TaPO2N2 [P4322] | r²SCAN+rVV10 | formation enthalpy: -1.83 eV per atom
Li4Cd6Se5S3 [P-4m2] | r²SCAN | formation enthalpy: -0.99 eV per atom